DFT results

BaMgInSn2 (space group I-4m2) by TASK -> calculated bandgap energy 0.00 eV
ScAlGe (space group P21/m) by HSE06 -> calculated bandgap energy 0.00 eV
zinc-blende beryllium selenide, under biaxial strain of +1% in the (001) plane by MGGAC -> calculated bandgap energy 3.62 eV [experimental value: unstrained BeSe (F-43m): band gap 4.2 eV]
ordered WGe₀.₅Si₁.₅ (space group P4/nmm) by HISS -> calculated bandgap energy 0.00 eV
Br₄GeNa₂ (space group Cmmm) by HISS -> calculated bandgap energy 3.90 eV
SiTaTi (space group Fmmm), with the lattice vectors of HfTiSi by PBEsol -> calculated bandgap energy 0.00 eV
As₄Ga₄HgSe (space group R3m) by MS-B86bl -> calculated bandgap energy 0.26 eV
NbVW (space group P-3m1), +5.4% shear strain between [0001] and [1-100] by r2SCAN+SOC -> calculated bandgap energy 0.00 eV
Al₃RhRu₂ (space group P4/mmm) by r2SCAN -> calculated bandgap energy 0.00 eV
NbRbSe₃ (space group Cmc2₁), +2% biaxial strain parallel to (001), zero out-of-plane strain by HSE06 -> calculated bandgap energy 0.59 eV
CGe₂Si (space group Pmm2), under biaxial strain of +1.5% in the (001) plane by r2SCAN+D3(BJ)-ATM -> calculated bandgap energy 0.00 eV
Al₃PdSr (space group I4mm), shear strain of +3.38% between the [001] and [110] directions by HISS -> calculated bandgap energy 0.00 eV